{"formula": "a-Al2O3 (7.2 OH/nm²) bearing O-Ru(C6H6)(chd·H)* formed by O-H* + Ru(C6H6)(chd) → O-Ru(C6H6)(chd·H)*", "case": "reaction Ru(C6H6)(chd·H)* + H2 → Ru(chd·H)(H2)* + C6H6 (with the co-reactant's H-H bond parted), in-plane cell area 1.11 nm²", "xc": "ωB97M-V//r²SCAN+rVV10", "remark": "not checked against measurements; a higher saddle may lie on the way; a lower path may exist; one patch of a glass that a learned potential made; the slab has a lower form", "activation barrier (from the adsorbed state) [eV]": 1.09, "transition-state energy (relative to the separated reactants) [eV]": 0.96}
{"formula": "amorphous HfO2 with 6.7 OH per 100 Å² of surface", "case": "reaction O-[C3H9Si]* + HfCpCl3 → O-Hf(C5H5)Cl2* + [C3H9Si]Cl (HfCpCl3 = trichloro(cyclopentadienyl)hafnium) at a full inhibitor layer of (dimethylamino)trimethylsilane (bound by SiMe3(NMe2) + H* → SiC3H9* + C2H7N; 2.5 per nm²), 1.19 nm² surface unit cell, gas-phase pressure of 10 Pa", "xc": "transition-state theory on r²SCAN+rVV10", "remark": "not checked against measurements; one patch of a glass that a learned potential made; with estimated vibrations", "log10 of the net rate per site in s⁻¹, ignoring competing reactions (150 °C)": -22.5, "log10 of the net rate per site in s⁻¹, ignoring competing reactions (250 °C)": -18.9, "log10 of the net rate per site in s⁻¹, ignoring competing reactions (350 °C)": -16.3}
{"formula": "bare Ru(0001) surface", "case": "reaction [C5HF6O2]* + Ru(tmm)(CO)3 → [C5HF6O2]Ru(tmm)(CO)2* + CO (Ru(tmm)(CO)3 = tricarbonyl(trimethylenemethane)ruthenium) at a full inhibitor layer of hexafluoroacetylacetone (enol) (bound by Hhfac → C5HO2F6* + ½ H2; 2.5 per nm²), 1.57 nm² surface unit cell, gas-phase pressure of 10 Pa", "xc": "transition-state theory on optB88-vdW//r²SCAN+rVV10", "remark": "not checked against measurements; from a constrained structure, not a true saddle; the final products' energy is unknown; with estimated vibrations", "log10 of the net rate per site in s⁻¹, ignoring competing reactions (150 °C)": -26.1, "log10 of the net rate per site in s⁻¹, ignoring competing reactions (250 °C)": -21.4, "log10 of the net rate per site in s⁻¹, ignoring competing reactions (350 °C)": -18.1}
{"formula": "bare W(110) surface", "case": "dimethylbis(methylcyclopentadienyl)hafnium adsorbed on a full inhibitor layer of acetic acid (bound by AcOH → C2H3O2* + ½ H2; 7.4 per nm²), in-plane cell area 1.48 nm²", "xc": "optB88-vdW//r²SCAN+rVV10", "remark": "not checked against measurements; its electronic state is in doubt", "molecular adsorption energy (negative if bound) [eV]": -0.62}